Simulation summary

| compound | space group | case | method | remark | result |
|---|---|---|---|---|---|
| C38-type manganese aluminum germanide | - | (100) surface plane, 5.8 Å film | LDA | - | E_vac − EF 4.55 eV |
| tetragonal TiAl (titanium aluminide) | P4/nmm, no. 129 | (100) surface plane, 9.8 Å film | GGA-PBEsol | - | density of states within about 0.2 eV of the Fermi energy 0.949 states/eV per atom |
| orthorhombic PdTiSi2 | Pmn2_1, no. 31 | (100) surface plane, 3.9 Å film | PET-OMAD-S (machine-learned potential) | - | surface energy per unit area 1.45 J m⁻² |
| orthorhombic LaSO | Cmce, no. 64 | (110) surface plane, 8.1 Å film | SevenNet-0 (machine-learned potential) | - | surface energy per unit area 0.73 J m⁻² |
| rhombohedral PbTl | R-3m, no. 166 | (11-20) surface plane, 8.6 Å film | LDA | - | calculated energy gap 0.00 eV |
| orthorhombic Hf2MgO5 | Cmcm, no. 63 | (010) surface plane, 10.4 Å film | HSE06@PBE | - | calculated lowest direct bandgap 5.199 eV |
| ilmenite zinc metastannate | - | (0001) surface plane, 19.1 Å film | PBEsol+D3(BJ) | doubtful: it includes the strain energy of another functional's geometry | surface energy per unit area 0.72 J m⁻² |
| L12 Co3W | - | - | GGA-PBE | - | total magnetic moment per atom 0.18 μ_B/atom |
| WSSe | Cm | sheet, 1 layer | PBE+D3(BJ) | - | mean nearest-neighbor separation 2.450 angstrom; thickness d from the bottommost to the topmost atom 3.405 angstrom; length of lattice vector a 3.222 angstrom; b-axis lattice constant 5.572 angstrom |
| GeSe (germanium selenide) | - | two-dimensional crystal | PW91 | - | E_vac − E_CBM 3.38 eV |
| hexagonal TaP (tantalum phosphide) | P-6m2, no. 187 | - | GGA-PBEsol | - | V/N 15.5 Å3/atom |
| cubic rubidium telluride | - | neutral Te vacancy, 24-atom cell, Te-rich | PBE+D3(BJ) | - | formation energy 3.60 eV |